Crystal & Symmetry & Method & Remark & Formation energy per atom [eV/atom] & observed \\
\hline
monoclinic AuSb$_2$Si$_4$ & C2/m & mBEEF & doubtful: it includes the strain energy of another functional's geometry & 0.3 & - \\
cubic Nb-Co-Pb compound NbCo$_2$Pb & Fm$\bar{3}$m & GGA-PBEsol & - & 0.2 & - \\
SrMnCl4 & P2/m & r²SCAN & doubtful: it includes the strain energy of another functional's geometry & -2.1 & - \\
monoclinic PbSn$_2$ZnSe$_4$ (lead tin zinc selenide) & P2/m & PET-OMat-S (machine-learned potential) & - & -0.4 & - \\
Ru3Ni2Cu & P3m1 & GGA-PBEsol & - & 0.1 & - \\
rhombohedral ordered Sn$_{0.5}$Ge$_{1.5}$O$_3$ & R3 & r2SCAN+rVV10 & - & -1.6 & - \\
La3S4 & Cmmm & r²SCAN & - & -2.4 & La3S4 (I-43d): formation enthalpy -401 kcal/mol (298 K) \\
trigonal Co-Pt-Cu compound CoPt$_2$Cu$_2$ & P$\bar{3}$m1 & r²SCAN & - & -0.1 & - \\
triclinic As$_2$CuO$_6$ & P$\bar{1}$ & r²SCAN & doubtful: it includes the strain energy of another functional's geometry & -1.1 & - \\
orthorhombic Zr-Ti-Ag compound Zr$_2$Ti$_2$Ag & Cmmm & HSE & - & 0.1 & - \\
CoRh2Te2Se2 & Imma & r²SCAN & - & -0.3 & - \\
orthorhombic Pt$_6$InGe (platinum indium germanide) & Fmmm & vdW-DF-cx & doubtful: it includes the strain energy of another functional's geometry & -0.2 & - \\